single ZrS<sub>2</sub> sheet on a polar monolayer Ga<sub>2</sub>Se<sub>3</sub> substrate of the α-In<sub>2</sub>Se<sub>3</sub> structure type, 1×1 on 1×1 cells, the polar layer strained to fit by r2SCAN+rVV10 (remark: not checked against measurements) -> absolute value of the vacuum potential step across an isolated α-In<sub>2</sub>Se<sub>3</sub>-type Ga<sub>2</sub>Se<sub>3</sub> layer held at this lattice 1.350 V